First-principles data

With RPBE ΔSCF on r2SCAN+rVV10 geometries, we obtain for a surface Mo atom (bonded to 10 Mo, and to O of the adsorbate; level with the adsorbate-free surface's top heavy atom; one of 2 alike) beside intact adsorbed acetone on clean Mo(110) (coverage 0.89 per nm²) a Mo 3d5/2 core-electron binding energy (CEBE) from EF on a scale anchored to one measured line of 227.82 eV and a Mo 3d5/2 core-level shift with respect to the substrate line of -0.08 eV.